Task: estimate the SevenNet-l3i5 (machine-learned potential) result for V₂TaMoSi₄ in No. 25 (remark: doubtful: it relaxed to a cell whose proportions differ from the given one's by over 8%; without LO-TO splitting).
Answer: highest-frequency Γ mode without LO–TO splitting 409 cm⁻¹

Task: estimate the rSCAN result for cubic SrHfO3 in Pm-3m (at 4 GPa) (remark: without LO-TO splitting).
Answer: highest-frequency Γ mode without LO–TO splitting 631 cm⁻¹

Q: What does MACE-MPA-0 (machine-learned potential) give for AuAg₉InGe in No. 6 (remark: without LO-TO splitting)?
A: The highest-frequency Γ mode without LO–TO splitting is 138 cm⁻¹.

Q: What does DFT-PBEsol give for Pb₂HfTiO₆ in No. 25 (remark: without LO-TO splitting)?
A: The highest-frequency Γ mode without LO–TO splitting is 725 cm⁻¹.